DFT results

CuPt-type InGaP₂, (112̄0) facet, 6.1 Å film; PBE0@PBE; theoretical E_gap: 1.88 eV [experiment: bulk Ga0.5In0.5P (CuPt-ordered, R3m): band gap 1.85 eV (298 K, ordered alloy, smallest gap observed)]
BiSbSeTe₂ in R3m, 2D sheet, 2 layers; HSE06; theoretical E_gap: 0.68 eV
MgCd2Te3 in Imm2, (010) surface, 13.7 Å film; HSE06@PBE; theoretical E_gap: 2.35 eV
SrHfZn₂ in P4/mmm, (110) facet, 7.4 Å film; GGA-PBE; theoretical E_gap: 0.00 eV
In₃P₂As in I4̄m2, (100) facet, 8.5 Å film; HSE06@PBE; theoretical E_gap: 1.59 eV
Si₂GeO₆ in C222; LDA; theoretical E_gap: 4.57 eV
GaAl₄As₅ in Cm; r²SCAN; theoretical E_gap: 1.80 eV
BiSbI₆, 2D sheet; GGA-PBE; theoretical E_gap: 2.32 eV